Calculations on Mg5CuAu6 (Immm) with DFT-r2SCAN yield a shear modulus of 31 GPa and a Young's modulus of 84 GPa. Calculations on Ti$_2$GeN (P6$_3$/mmc) with DFT-r2SCAN yield a shear modulus of 93 GPa and a Young's modulus of 239 GPa.